## strained Si(001)-2x1:H (−3.0% in-plane, negative for compression), reaction BH3(g) + H* → BH2* + H2(g) (exchange with a surface group; the two bonds swap partners) at a surface Si atom, 2.22 nm² slab cell
HSE06-D3(BJ)//r2SCAN+rVV10 results
remark: not checked against measurements; other bonds change too
reaction energy (from the separated reactants to the separated products): -0.14 eV

## reduced-density amorphous InGaZnO4 (ρ = 5.24 g cm⁻³), Zn atom (bonded to 4 O at 1.94 to 2.08 Å), pristine structure from quench run 8
r2SCAN results
remark: such values missed their lab check; a learned potential made the glass
quadrupole coupling C_Q of ⁶⁷Zn: 20.9 MHz
field-gradient asymmetry η: 0.54

## amorphous Ga2O3, H atom (neighbours Ga at 1.54 Å (which has 3 O); nearest O at 2.81 and 2.85 Å) at an O vacancy holding one H (charge +1; as H on metal; the missing O was bonded to 3 Ga; nearest metals Ga at 1.7 Å, Ga at 2.5 Å, Ga at 2.6 Å, Ga at 3.6 Å and Ga at 3.6 Å)
LAK on r2SCAN geometries results
remark: such values missed their lab check, which had only other elements; a learned potential made the glass; includes a lasting rearrangement of the glass
quadrupole coupling C_Q of ²H: 0.083 MHz
field-gradient asymmetry η: 0.03

## SiO2(101) surface in the α-cristobalite phase with a silanol number of 4.9 OH/nm² (single silanols), etch step (*O)HfF3 + HF(g) + H2O(g) → *OH + HfF4(g) + H2O(g) (HF breaking the last Hf-O back bond, with H2O as the proton's relay; once the site has reacted with 2 HF; Hf in place of the reacting Si atom; the site also has a dative bond to *OH), periodic slab with a lateral area of 1.63 nm²
rev-vdW-DF2//r2SCAN+rVV10 results
remark: not checked against measurements; the reference surface relaxed to a lower form
reaction energy (from the separated reactants to the separated products): 0.68 eV
reaction energy (from the separated reactants to the separated products, at the best site found): 0.57 eV
reaction energy (from the separated reactants to the adsorbed products, before desorption): -1.26 eV
desorption energy of both gaseous products: 1.94 eV